Calculated properties

[r²SCAN+rVV10] Al2O3 (amorphous, bare surface), surface O atom (bonded to H and 2 Al; donating an H bond to O; 1.3 Å below the adsorbate-free surface's top heavy atom) beside reacted acetylacetone (enol) (split into C5H7O2 (on Al) and H (on O)), coverage 0.90 per nm² (remark: one small patch, and a learned potential made the glass; other products may be lower): bond length O-H = 1.04 Å, shortest bond length O-Al = 1.78 Å, longest bond length O-Al = 1.79 Å, hydrogen-bond length from H to its acceptor (donated to O) = 1.52 Å
[r²SCAN+rVV10] α-cristobalite SiO2(101) surface with 4.9 single silanol groups per nm², gain peak (mostly the C-H stretch of CH3 bonded to N) in the infrared difference spectrum (after less before, reacting groups only, field normal to the surface, 20 cm-1 line width) of the step O-SiMe3* + Sn(NMe2)4 → O-Sn(NMe2)3* + SiMe3(NMe2) (earlier: SiMe3(NMe2) binds at O-H and loses NMe2 as HNMe2), 1.6 nm² cell (remark: not checked against measurements; the product may have lower forms): infrared intensity gained (per cell, as that of one line of the same height) = 110 km/mol
[ωB97X-D3(BJ)] reactant complex of the gas-phase ligand exchange TiCpCl3 + Al(CH3)3 → Ti(CH3)Cl3 + Al(CH3)2Cp, singlet: entropy at 298 K and 1 bar relative to the separated reactants = -187.5 J/(mol K), Cl-Al distance (additional bond between the two reactants) = 2.56 Å, Cl-Al Mayer bond order (additional bond between the two reactants) = 0.30, total Hirshfeld charge on the first reactant's atoms = 0.25 e
[HSE] adsorbed In atom (In_ad) on free-standing monolayer 1T-ZrS2 (remark: depends on the cell's size; not checked against measurements): formation energy when neutral (from solid In) = 0.22 eV
[RPBE on r²SCAN+rVV10 geometries] orthorhombic (Pca2_1) Hf0.5Zr0.5O2(001) ferroelectric capacitor with W(110) electrodes at zero bias, 8 cation planes thick, ordered alloy, bcc W strained to fit the film, abrupt single-domain model, polarization counted from cubic fluorite, with Zr in place of all the outermost cations at its top interface, polarized away from the top interface (remark: not checked against measurements): shift of the top interface's electron barrier from the stoichiometric interface's = 0.05 eV
[r²SCAN] O vacancy with added NH near the interface of Al2SiO5 on GaN(0001), 0.8 Å into the amorphous Al2SiO5 from interface 1, the Ga face, (0001), of GaN against Al2SiO5 (remark: one site in one model; the same calculation in HSE06 missed its lab check): transition level above valence band of GaN (+2/0) = 0.55 eV
[HSE06 on r²SCAN geometries] amorphous multicomponent oxide with In, Ga and Zn cations in a mole ratio of 3:1:1, Zn atom (neighbours O at 1.96, 1.99, 2.04 and 2.43 Å; H at 1.60 Å; nearest metal Ga at 2.91 Å; 1.6 Å from the defect) at an O vacancy holding one H (charge -1; as H on metal; the missing O was bonded to 2 In and 2 Zn; nearest metals Zn at 1.7 Å, Zn at 1.9 Å, In at 2.4 Å, Zn at 2.5 Å and Ga at 3.2 Å) (remark: such values missed their lab check; a learned potential made the glass; it may ionize in a larger cell; metals trap two of the electrons, and in HSE06 such forms are almost never as stable as charge +1; includes a lasting rearrangement of the glass): quadrupole coupling C_Q of ⁶⁷Zn = 18.9 MHz, field-gradient asymmetry η = 0.34
[r²SCAN] Ti substituted for Si at the coincidence heterointerface between (110)-oriented tetragonal MoSi2 and (0001)-oriented β-Si3N4, most stable site, one solute atom per 0.53 nm², matched at 3:1 surface cells, rotated by 29.9°, Si3N4 strained by 3.1% and 2.8% (remark: an idealized interface, with no sites tried inside the Si3N4): shortest Ti-N distance from the solute = 2.12 Å, shortest Ti-Mo distance from the solute = 2.60 Å, shortest Ti-Si distance from the solute = 2.63 Å, Bader charge of the Ti solute = 1.40 e, Hirshfeld magnetic moment of the Ti solute = 0.00 μB, Voronoi volume of the Ti solute = 13.9 Å³
[GGA-PBEsol] 3-atom Pt cluster on hydroxylated monoclinic HfO2(-111), with 2.3 terminal OH and 2.3 bridging OH per nm², lowest form found, unreacted with the surface (remark: the same calculation in r2SCAN+rVV10 missed its lab check; rests on an intact structure that is metastable against reacting with the surface): energy to detach one atom as an isolated adatom = 1.34 eV
[r²SCAN+rVV10] GeO2 with an amorphous structure, one triplet O2 molecule, at one cell's bottleneck, in a ring of 7 Ge and 7 O atoms, centred 2.33 Å from the nearest atom of the undisturbed glass, closest contact O to O 2.65 Å (remark: not checked against measurements; a learned potential made the glass; the search can miss sites where the gas takes an electron or reacts): barrier to permeation (highest point of the easiest path through the glass, relative to the free gas) = 0.21 eV, barrier to diffusion (highest point of the easiest path through the glass, relative to the lowest site) = 0.49 eV, zero-point correction to the barrier to permeation = 0.04 eV
[DD-r²SCAN] beta-silicon nitride, defect pair of a substitutional germanium impurity at the silicon site and a substitutional hafnium impurity at the silicon site, net spin 0 μB at charge 0 and 1 μB at charge -1 (remark: one charge is never the lowest (negative U); the pair isn't bound at some charges; such values missed their lab check): vertical emission energy if radiative (electron capture at charge 0) = 0.76 eV, vertical photoionization energy (electron release from charge -1) = 2.88 eV, vertical emission energy if radiative (hole capture at charge -1) = 4.07 eV, vertical photoionization energy (hole release from charge 0) = 6.19 eV
[TASK] near-interface oxygen interstitial in SiO2/4H-SiC(1-100), 0.1 Å into the amorphous SiO2 from interface 2, bonded to 3 Si at charge +2, bonded to 2 Si at charge -2 (remark: one site in one model; a metastable level in HSE06; its rebonding leaves an atom further out short of a bond; the same calculation in HSE06 missed its lab check): transition level above valence band of 4H-SiC (0/-1) = 2.60 eV
[HSE] β-Ga2O3 in C2/m, Fe on Ga's site next to Zn on Ga's site, charge 0, spin 2, on the Ga site with 4 O at a mean 1.84 Å and the Ga site with 6 O at a mean 2.00 Å, about C1 symmetry, nucleus: Zn with 4 O at 1.90 to 2.03 Å, part of the defect, 3.37 Å from the atom with the most spin: quadrupole coupling eQVzz/h of ⁶⁷Zn = 22.6 MHz, field-gradient asymmetry η = 0.32, net spin on the atom (in its Voronoi cell) = 0.003 electrons, net s spin on the atom (in its PAW sphere) = 0.002 electrons, net p spin on the atom (in its PAW sphere) = 0.002 electrons, net d spin on the atom (in its PAW sphere) = -0.001 electrons
[HSE06 on r²SCAN+rVV10 geometries] polar orthorhombic HfO2 (space group Pca2_1) with 3.12% of the cations replaced by Mg and 3.12% by W, stress-free, one quasi-random Hf30MgWO64 cell, uniform polarization reversal with the polar and spacer layers swapping roles: calculated band gap (at the transition state) = 4.36 eV
[rev-vdW-DF2//r²SCAN+rVV10] α-AlF3(01-12) at its sixfold-coordinated site, reaction Al(THF)2* + 3 F* → Al vacancy + AlF3(THF)2(g) at a top Al atom (originally bonded to 6 F), 1.92 nm² cell (remark: not checked against measurements; a state may be metastable): desorption energy of the etch product = 4.39 eV
[RPBE] P at the W Σ3 (112) symmetric tilt GB with [1-10] tilt axis (bcc), one solute atom per 0.74 nm² (remark: only its sign in r2SCAN was checked against measurements): Rice-Wang change in the work of separation per solute atom (negative if embrittling) (solute left where the cleavage finds it) = -2.65 eV
[PBEsol ΔSCF on r²SCAN+rVV10 geometries] fluorinated wurtzite ZnO(10-10), with 11.9 F per nm², surface Zn atom (bonded to O and 2 F, and to 2 F of the adsorbate; 2.7 Å below the adsorbate-free surface's top heavy atom) beside reacted F2 (split into 2 × F (on Zn)), coverage 0.75 per nm² (remark: its lab check passed, but had no case like this; the surface is metastable, as it has a lower form; its calibration, in a metal, may not carry over; other products may be lower): core-level Zn 2p3/2 binding energy (from the vacuum level of the adsorbate-free surface, calibrated to one measured line) = 1028.62 eV
[PBEsol at r²SCAN's lattice] CuAu-I ordered In0.5Ga0.5As in P-4m2, defect pair of a substitutional silicon impurity at the gallium site and an indium vacancy, In and Ga in alternate (001) planes (the real alloy is mostly random), charge 0, C1 symmetry, local vibrational mode: the 2nd highest of 3: harmonic wavenumber (64-site cell, one k-point) = 336 cm-1
[r²SCAN] amorphous Ga-Zn oxide (Ga:Zn = 1:5), Zn atom (bonded to 4 O; 3.30 Å from the defect) (the lower in coupling of 2 such) at an O vacancy holding one H (charge -1; as H on metal; the missing O was bonded to 1 Ga and 3 Zn; nearest metals Ga at 1.6 Å, Zn at 1.7 Å, Zn at 2.1 Å, Zn at 2.2 Å and Zn at 3.0 Å) (remark: such values missed their lab check; a learned potential made the glass; it may ionize in a larger cell; metals trap two of the electrons, and in HSE06 such forms are almost never as stable as charge +1): quadrupole coupling C_Q of ⁶⁷Zn = -18.3 MHz, field-gradient asymmetry η = 0.34
[r²SCAN ΔSCF] h-boron nitride, defect pair of a substitutional silicon impurity at the boron site and a substitutional silicon impurity at the boron site, at the measured lattice, charge 0, atom: N with 1 B at 1.43 Å and 2 Si at 1.64 to 1.75 Å, 1.6 Å from the defect (remark: such values missed their lab check): core-level N 1s binding-energy shift (relative to the perfect crystal) = -0.70 eV, initial-state part of the N 1s shift (relative to the perfect crystal) = -0.53 eV, final-state (screening) part of the N 1s shift (relative to the perfect crystal) = -0.17 eV
[PBE0-D3(BJ)//ωB97X-D3(BJ) (ωB97X-V for some structures)] RuH2(PF3)4 + HCl → RuHCl(PF3)4 + H2 (gas-phase protonolysis) (remark: the same calculation in ωB97M-V missed its lab check on activation energies): activation enthalpy at 298 K (from separated reactants, singlet path) = 156.9 kJ/mol
[HSE] baddeleyite (zirconia), defect pair of a substitutional aluminum impurity at the zirconium site and a substitutional gallium impurity at the zirconium site, charge -1, spin 1/2, about C1 symmetry, nucleus: Zr with 7 O at 2.03 to 2.29 Å, 2.23 Å from the atom with the most spin (remark: this charge is never the stable one; the isotropic part is numerically unsure by about 3 MHz; the isotropic part lacks core polarization): principal ⁹¹Zr hyperfine value (smallest in size) = 6.36 MHz, principal ⁹¹Zr hyperfine value (middle in size) = 7.73 MHz, principal ⁹¹Zr hyperfine value (largest in size) = 8.78 MHz
[DD-r²SCAN] gallium phosphide (GaP), substitutional rhodium impurity at the gallium site, net spin 3 μB at charge -1 and 2 μB at charge -2 (remark: from an extrapolated curve; such barriers missed their lab check, and real ones can be far lower): classical capture barrier from the configuration-coordinate curves (electron capture at charge -1) = 0.15 eV
[r²SCAN+rVV10] bare Mo(110), band of the bend of CH bonded to two C and three Mo (mixed with the C-C stretch of C bonded to three C and Mo; the 4th highest in wavenumber of 4 such; one mode per cell) at the reacting site after the step Pt(MeCp)Me3 → Pt(MeCp)Me2* + Me*, 1.1 nm² cell (remark: such values missed their lab check in r2SCAN+rVV10; other bonds also changed, which the equation doesn't show; the product may have lower forms): harmonic wavenumber = 920 cm-1